First-principles data

SnNb<sub>2</sub>O<sub>6</sub> (tin niobate) in R3m
functional: DFT-r2SCAN
rms displacement along one axis at 0 K (Sn): 0.044 Å
rms displacement along one axis at 0 K (Nb): 0.034 Å
rms displacement along one axis at 0 K (O): 0.060 Å

TeSe<sub>2</sub> in R-3m
functional: r²SCAN + spin-orbit coupling
remark: The undoped crystal's own electrons and holes change the coefficient by 10 μV/K or more up to 10¹⁹ per cm³ at 300 K, up to 10²⁰ at 600 K and up to 10²⁰ at 900 K, and the second set's often at heavier doping and lower temperature too. Those values, of which some even have their sign reversed, hang on the gap, and on giving electrons and holes the same relaxation time. r2SCAN usually makes a gap too narrow. HSE06 gives these bands a gap of 0.25 eV
undoped Seebeck coefficient with scattering by density of states (300 K): -167 μV/K
undoped Seebeck coefficient with scattering by density of states (600 K): -82 μV/K
undoped Seebeck coefficient with scattering by density of states (900 K): -55 μV/K